Simulation summary

Q: What does optB88-vdW//r2SCAN+rVV10 give for isopropoxodimethylaluminium adsorbed on a full inhibitor layer of (dimethylamino)trimethylsilane (bound by SiMe3(NMe2) → SiC5H14N* + ½ H2; 2.0 per nm²), less one molecule per cell, on bare W(110) slab (1.48 nm² supercell) (remark: not checked against measurements)?
A: The E_ads of the molecule (negative = bound) is -2.66 eV.

Task: estimate the ωB97M-V//r2SCAN+rVV10 result for tricarbonyl(trimethylenemethane)ruthenium adsorbed on a full inhibitor layer of acetic acid (bound by AcOH + OH* → C2H3O2* + H2O; 5.4 per nm²), less one molecule per cell, on a-Al2O3 with a surface OH coverage of 7.2 per nm² (1.11 nm² supercell) (remark: not checked against measurements; one patch of a glass that a learned potential made; the reference layer relaxed to a lower form; the slab has a lower form).
Answer: E_ads of the molecule (negative = bound) -0.64 eV

Q: What does rev-vdW-DF2//r2SCAN+rVV10 give for SiH2I2 adsorbed on a full inhibitor layer of aniline (bound by aniline → C6H6N* + ½ H2; 4.5 per nm²) on TiN(100) (clean surface) (1.78 nm² supercell) (remark: not checked against measurements)?
A: The E_ads of the molecule (negative = bound) is -0.32 eV.

Q: What does rev-vdW-DF2//r2SCAN+rVV10 give for WF6 adsorbed on non-crystalline RuO2 skin on Ru(0001) carrying 3.8 OH groups per nm² (native oxide of ruthenium, modelled) (1.57 nm² supercell) (remark: not checked against measurements; includes a rearrangement of the surface; its electronic state is in doubt; one patch of a glass that a learned potential made)?
A: The E_ads of the molecule (negative = bound) is -0.82 eV.

Task: estimate the rev-vdW-DF2//r2SCAN+rVV10 result for bis(2,4-dimethylpentadienyl)ruthenium adsorbed on β-Si3N4(0001) surface terminated with 6.0 OH nm⁻² and 6.0 NH nm⁻² (1.50 nm² supercell) (remark: not checked against measurements; the slab has a lower form).
Answer: E_ads of the molecule (negative = bound) -0.77 eV

Task: estimate the r2SCAN+rVV10 result for MoO2Br2 adsorbed on bare Cu(111) slab (0.88 nm² supercell).
Answer: E_ads of the molecule (negative = bound) -1.71 eV

Task: estimate the r2SCAN+rVV10 result for (2,4-dimethylpentadienyl)(ethylcyclopentadienyl)ruthenium adsorbed on a full inhibitor layer of 3-hexyne (bound by hexyne → C6H9* + ½ H2; 3.2 per nm²) on bare Ru(0001) slab (1.57 nm² supercell) (remark: not checked against measurements).
Answer: E_ads of the molecule (negative = bound) -0.72 eV

Q: What does r2SCAN+rVV10 give for tetrakis(dimethylamido)titanium adsorbed on a full inhibitor layer of acetic acid (bound by AcOH + OH* → C2H3O2* + H2O; 3.4 per nm²), less one molecule per cell, on a-SiO2 with a surface OH coverage of 4.1 per nm² (1.45 nm² supercell) (remark: not checked against measurements; one patch of a glass that a learned potential made; the slab has a lower form)?
A: The E_ads of the molecule (negative = bound) is -0.81 eV.

Task: estimate the optB88-vdW//r2SCAN+rVV10 result for MoCl5 adsorbed on a full inhibitor layer of (dimethylamino)trimethylsilane (bound by SiMe3(NMe2) + H* → SiC3H9* + C2H7N; 3.9 per nm²) on amorphous Ta2O5 with 4.7 OH per nm² (1.27 nm² cell) (remark: not checked against measurements; one patch of a glass that a learned potential made; the slab has a lower form).
Answer: E_ads of the molecule (negative = bound) -0.71 eV

Task: estimate the rev-vdW-DF2//r2SCAN+rVV10 result for methylsilane adsorbed on a-HfO2 with a surface OH coverage of 6.7 per nm² (1.19 nm² supercell) (remark: not checked against measurements; one patch of a glass that a learned potential made).
Answer: E_ads of the molecule (negative = bound) -0.49 eV

Task: estimate the r2SCAN+rVV10 result for MoO2Cl2 adsorbed on a full inhibitor layer of butanethiol (bound by BuSH + OH* → C4H9S* + H2O; 4.1 per nm²) on a-MoO3 surface (4.1 OH nm⁻²) representing the native oxide of molybdenum (1.46 nm² supercell) (remark: not checked against measurements; one patch of a glass that a learned potential made).
Answer: E_ads of the molecule (negative = bound) -0.61 eV

Q: What does r2SCAN+rVV10 give for bis(cyclopentadienyl)cobalt adsorbed on a full inhibitor layer of acetylacetone (enol) (bound by Hacac → C5H7O2* + ½ H2; 2.7 per nm²), less one molecule per cell, on bare Co(0001) (1.47 nm² cell) (remark: not checked against measurements)?
A: The E_ads of the molecule (negative = bound) is -1.05 eV.

Q: What does optB88-vdW//r2SCAN+rVV10 give for Mo(C6H6)2 adsorbed on Cu2O(100) surface bearing 5.6 bridging OH groups per nm², representing the native oxide of copper (1.43 nm² supercell) (remark: not checked against measurements; a structure isn't fully relaxed)?
A: The E_ads of the molecule (negative = bound) is -0.94 eV.

Task: estimate the optB88-vdW//r2SCAN+rVV10 result for MoO2Cl2 adsorbed on H-passivated Si(100)-2×1 with each dimer atom bonded to one H (1.18 nm² supercell) (remark: not checked against measurements; a lower, reacted state exists).
Answer: E_ads of the molecule (negative = bound) -0.53 eV

Task: estimate the rev-vdW-DF2//r2SCAN+rVV10 result for Mo(CO)6 adsorbed on a full inhibitor layer of C6H6 (bound by C6H6 → C6H5* + ½ H2; 2.6 per nm²) on bare Mo(110) slab (1.54 nm² supercell) (remark: not checked against measurements; it binds more strongly between the inhibitors).
Answer: E_ads of the molecule (negative = bound) -0.44 eV